Computed values

bare Ge(100), with buckled dimers (p(2×2)), surface Ge atom (bonded to 3 Ge, and to Cl of the adsorbate; 0.6 Å below the adsorbate-free surface's top heavy atom; one of 3 alike) beside reacted GeCl4 (split into Cl2Ge (on Ge) and 2 × Cl (on Ge)), coverage 0.78 per nm² | PBEsol ΔSCF on r2SCAN+rVV10 geometries (remark: its lab check passed, but had no case like this; a 3p hole stands in for the 3d one; other products may be lower) | core-level Ge 3d5/2 binding energy (from the vacuum level of the adsorbate-free surface, calibrated to one measured line) 34.24 eV | core-level Ge 3d5/2 binding-energy shift (relative to the substrate's own line) 0.42 eV